Q: What does rMS-RPBEl give for the Zr5MoRh4 (110) surface (space group P4/mmm) (9.3 Å film)?
A: The workfunction is 3.8 eV.

Q: What does PET-OMAD-S (machine-learned potential) give for the (110) surface of WTiO4 (space group I41md) (4.7 Å film)?
A: The specific surface energy is 1.3 J/m².

Q: What does HSE give for Ga5AlN3P3 (space group Cm)?
A: The computed max. energy gap near E_F is 0.934 eV and the computed HOMO-LUMO gap is 0.934 eV.

Q: What does r²SCAN+rVV10+SOC give for arsenic incorporated on the germanium sublattice in GeSb4Se4 (space group P-3m1) (1 in 4) (remark: doubtful: it includes the strain energy of another functional's geometry)?
A: The ΔE_sub is 1.1 eV.

Q: What does GGA-PBEsol give for the IrSbP (010) surface (space group P21/c) (12.3 Å film)?
A: The computed electronic band gap is 0.2 eV.

Task: estimate the GGA-PBEsol result for a neutral phosphorus monovacancy (site 1 of 5) in In5GaP5As (space group Pmm2) (24-atom cell) (remark: doubtful).
Answer: total spin moment per cell 0.481 Bohr magnetons and largest on-site spin moment 0.057 Bohr magnetons

Task: estimate the HSE result for a neutral phosphorus monovacancy (site 4 of 8) in Ga7AlP8 (space group Cm) (32-atom cell, from the pure elements) (remark: doubtful: it includes the strain energy of another functional's geometry).
Answer: energy of formation 2.8 eV

Q: What does GGA-PBEsol give for arsenic incorporated on the silicon sublattice in Ca2Pt6Si3 (space group P31m) (1 in 9)?
A: The ΔE_sub is 0.7 eV.

Q: What does r²SCAN give for the (11-20) surface of Zr3C2 (space group R-3m) (8.3 Å film)?
A: The DOS within ~0.2 eV of E_F is 0.564 states/eV per atom.

Q: What does r²SCAN+rVV10 give for an atomically thin sheet of germanium telluride (GeTe) (space group P212121) (2 layers)?
A: The ionization potential (IP) is 4.9 eV.

Task: estimate the GGA-PBEsol result for zinc incorporated on the copper sublattice (site 2 of 4) in PdCu4 (space group P42/m) (1 in 32).
Answer: DOS within ~0.4 eV of E_F 0.312 states/eV per atom

Task: estimate the HSEsol result for the MoAl (100) surface (space group P4/nmm) (8.0 Å film).
Answer: DOS within ~0.2 eV of E_F 0.748 states/eV per atom